Calculated properties

With HSE, we obtain for SrCa3Zr4N8 (No. 12) (remark: doubtful: the cell and its end members may not have kept one structure) an enthalpy of mixing ΔH_mix from the Imma end members CaZrN2 and SrZrN2 of 31.28 meV per atom.
With HSE03+SOC, we obtain for Sr3CaZr4N8 (C2/m) (remark: doubtful: the cell and its end members may not have kept one structure) an enthalpy of mixing ΔH_mix from the Imma end members CaZrN2 and SrZrN2 of 35.65 meV per atom.